Computed values

[SevenNet-0 (machine-learned potential)] Co3Cr (I4/mmm, No. 139) (remark: without LO-TO splitting): highest zone-center phonon frequency = 224 cm⁻¹
[PBEsol] In2Al3P2As3 (C2) (remark: without LO-TO splitting): highest zone-center phonon frequency = 417 cm⁻¹
[SevenNet-0 (machine-learned potential)] InFeTi2 (P4/mmm, No. 123) (remark: without LO-TO splitting): highest zone-center phonon frequency = 261 cm⁻¹
[PET-OMat-S (machine-learned potential)] GaAu3Mg4 (P4/mmm, No. 123) (remark: without LO-TO splitting): highest zone-center phonon frequency = 269 cm⁻¹
[PET-OMat-S (machine-learned potential)] Al3AgTi2 (P3m1, No. 156) (remark: without LO-TO splitting): highest zone-center phonon frequency = 296 cm⁻¹
[PET-MAD-S 1.6+D3(BJ) (machine-learned potential)] SnZrSe4 (Cmc21, No. 36) (remark: without LO-TO splitting): highest zone-center phonon frequency = 306 cm⁻¹
[r2SCAN] NiCuSn6 (R-3) (remark: without LO-TO splitting): highest zone-center phonon frequency = 229 cm⁻¹
[PBEsol] ZnAu2Ni (P4mm, No. 99) (remark: without LO-TO splitting): highest zone-center phonon frequency = 226 cm⁻¹
[PBEsol] K2HgCl4 (C2/m) (remark: without LO-TO splitting): highest zone-center phonon frequency = 261 cm⁻¹
[MACE-MPA-0 (machine-learned potential)] Mn6Rh5Pd (Cmmm) (remark: without LO-TO splitting): highest zone-center phonon frequency = 254 cm⁻¹
[PET-OMat-S (machine-learned potential)] Sn2AuSb (R-3m, No. 166) (remark: without LO-TO splitting): highest zone-center phonon frequency = 108 cm⁻¹
[PET-MAD-S 1.6 (machine-learned potential)] GaTi4C2Se (P-6m2, No. 187) (remark: without LO-TO splitting): highest zone-center phonon frequency = 594 cm⁻¹
[EAM (force field)] CuAg2Co (R3m, No. 160) (remark: without LO-TO splitting): highest zone-center phonon frequency = 252 cm⁻¹
[SevenNet-0+D3(BJ) (machine-learned potential)] TeSeF (P-1, No. 2) (remark: doubtful: it relaxed to a cell whose proportions differ from the given one's by over 8%; without LO-TO splitting): highest zone-center phonon frequency = 289 cm⁻¹
[PBEsol] Al4InPAs4 (Cm, No. 8) (remark: without LO-TO splitting): highest zone-center phonon frequency = 410 cm⁻¹
[PET-OMat-S (machine-learned potential)] CoRhScSi2 (I-4m2, No. 119) (remark: without LO-TO splitting): highest zone-center phonon frequency = 484 cm⁻¹
[PBEsol] GaPdNb (I4mm, No. 107) (remark: without LO-TO splitting): highest zone-center phonon frequency = 245 cm⁻¹
[PET-OMAD-S+D3(BJ) (machine-learned potential)] Mo2WSSe5 (Cm, No. 8) (remark: without LO-TO splitting): highest zone-center phonon frequency = 397 cm⁻¹
[SevenNet-l3i5 (machine-learned potential)] PtCo2Fe3 (P-3m1, No. 164) (remark: without LO-TO splitting): highest zone-center phonon frequency = 296 cm⁻¹
[SevenNet-0 (machine-learned potential)] CrV2B6 (P6/mmm, No. 191) (remark: without LO-TO splitting): highest zone-center phonon frequency = 929 cm⁻¹
[MACE-MPA-0 (machine-learned potential)] Au2Ba8P (C2/m, No. 12) (remark: without LO-TO splitting): highest zone-center phonon frequency = 190 cm⁻¹
[MACE-MPA-0 (machine-learned potential)] NiPt2Co (R-3m, No. 166) (remark: without LO-TO splitting): highest zone-center phonon frequency = 228 cm⁻¹
[PBEsol] TiNb2V (F-43m) (remark: without LO-TO splitting): highest zone-center phonon frequency = 230 cm⁻¹
[PET-OMat-S (machine-learned potential)] MgCaSb (I4/mmm, No. 139) (remark: without LO-TO splitting): highest zone-center phonon frequency = 233 cm⁻¹